Crystal & Symmetry & Theory & Remark & Volume per atom [Å3/atom] \\
\hline
HgGeSe & Pmn21, orthorhombic & vdW-DF2 & doubtful: it relaxed to a cell whose proportions differ from the given one's by over 8% & 34 \\